AgCuCdSiSe4 (I-4) by PET-OMat-S (machine-learned potential) => bulk modulus B_0 54 GPa
Al3CoRu2 (P4/mmm) by PET-OMat-S (machine-learned potential) => bulk modulus B_0 185 GPa
ordered Sr0.5Ca0.5Cd2O3 (C2) by MACE-MPA-0+D3(BJ) (machine-learned potential) => bulk modulus B_0 111 GPa
AlInO3 (C2/m) by MACE-MPA-0+D3(BJ) (machine-learned potential) => bulk modulus B_0 148 GPa
ordered MgSn0.75Ge0.25As2 (P1) by DFT-PBEsol => bulk modulus B_0 52 GPa
CaSr2SbBr3 (P4/mmm) by PBEsol+D3 => bulk modulus B_0 32 GPa
ordered In0.8Al0.2Sb (I-4) by PET-OMat-S (machine-learned potential) => bulk modulus B_0 39 GPa
CdFrCl3 (Pm-3m) by PET-MAD-S 1.6+D3(BJ) (machine-learned potential) => bulk modulus B_0 40 GPa
ordered Cd0.6Zn0.4Se0.6S0.2Te0.2 (Cm) by SevenNet-l3i5 (machine-learned potential) => bulk modulus B_0 48 GPa
NiPtIrHf (Pmmm) by DFT-PBEsol => bulk modulus B_0 252 GPa
CdCaSi2N4 (I-4) by DFT-PBEsol => bulk modulus B_0 160 GPa
Cu2MgGeSe4 (I-4) by DFT-PBEsol => bulk modulus B_0 64 GPa
GaAl4Ni (P4/mmm) by PET-OMat-S (machine-learned potential) => bulk modulus B_0 86 GPa
ordered Sr0.5Ca1.5Si0.5Ge0.5O4 (C2) by MACE-MPA-0 (machine-learned potential) => bulk modulus B_0 89 GPa
ordered Sn0.25Ge0.75S0.5Se0.5 (R3m) by DFT-r2SCAN (remark: doubtful: it relaxed to a cell whose proportions differ from the given one's by over 8%) => bulk modulus B_0 29 GPa
Tl2PbI4 (C2/m) by DFT-PBEsol => bulk modulus B_0 12 GPa
Mn6Se4TeS (Cm) by PET-OMat-S (machine-learned potential) => bulk modulus B_0 44 GPa
ordered Hf0.6Ti0.4S0.2Se1.8 (P3m1) by rVV10 => bulk modulus B_0 36 GPa
Cd5La (P6/mmm) by DFT-PBEsol => bulk modulus B_0 66 GPa
ordered In0.5Ga0.5Te0.5S2.5 (P1) by PET-OMAD-S (machine-learned potential) => bulk modulus B_0 13 GPa
ordered Mg0.5Zn0.5Y (Fm-3m) by HISS => bulk modulus B_0 52 GPa
PdSr3Ba (Pm-3m) by DFT-PBEsol => bulk modulus B_0 20 GPa
InBa3O (Pm-3m) by PET-OMAD-S (machine-learned potential) => bulk modulus B_0 33 GPa
Ti3Mo3PtAl (R3) by EAM (force field) => bulk modulus B_0 163 GPa
CuAg (Pm-3m) by optB88-vdW => bulk modulus B_0 116 GPa
AlCu3 (I4/mmm) by PET-OMAD-S (machine-learned potential) => bulk modulus B_0 136 GPa
Al3As2Sb (I-4m2) by PET-OMAD-S (machine-learned potential) => bulk modulus B_0 60 GPa
LaV2CoIr (Cmcm) by MACE-MPA-0 (machine-learned potential) (remark: doubtful: it relaxed to a cell whose proportions differ from the given one's by over 8%) => bulk modulus B_0 103 GPa
NbFr2SeI5 (I4mm) by DFT-PBEsol => bulk modulus B_0 11 GPa
CdB2SiO6 (R-3) by DFT-PBEsol => bulk modulus B_0 172 GPa
TaIr4Al5 (P4/mmm) by MACE-MPA-0 (machine-learned potential) => bulk modulus B_0 237 GPa
Sc3Sb2 (R-3m) by PET-OMAD-S (machine-learned potential) => bulk modulus B_0 54 GPa